* ordered WS1.5Te0.5 (space group C2/m), nanosheet, 2L: r2SCAN-L reciprocal of the direction-averaged inverse hole effective mass 0.768 m_e
* Al3Ir (space group Cmcm), (0 1 0) slab, film 9.5 angstroms in thickness: PET-MAD-S 1.6 (machine-learned potential) E_surf 1.53 J/m²
* Cr2C (space group Fddd): r2SCAN volume 8.8 Å³/atom
* rhombohedral perovskite NbKO3, Ca on the Nb site (Ca(Nb)), 1-in-7 replacement: DD-RSH-CAM calculated HOMO-LUMO energy gap ΔEHL 3.406 eV, net spin magnetisation per cell 3 Bohr magnetons, max. atomic spin moment ms 0.845 Bohr magnetons